1. strontium titanium oxide Sr₃Ti₂O₆ (I4/mmm): r²SCAN+rVV10 compression modulus 131 GPa
2. Hf8GeSi7 (P-1): r²SCAN compression modulus 156 GPa
3. intermetallic SrMg₆Zn₃ (P2₁/m): r²SCAN+rVV10 compression modulus 42 GPa
4. Y₆Se₅S (C2/m): r²SCAN compression modulus 80 GPa